DFT results

rev-vdW-DF2 run on bare (111)-oriented gold surface, ordered monolayer of the thiol C11H24OS (R-SH → RS* + ½ H2, R = 11-hydroxyundecyl), 3.92 molecules per square nanometre, with 2 in the computational cell (remark: without the metal adatoms that real thiolates bind; without the herringbone reconstruction) finished: number of gauche bonds in the tails = 0 per cell, mean number of bonds to the surface = 2 per molecule, mean bond length from the molecule's S to the surface's Au = 2.48 Å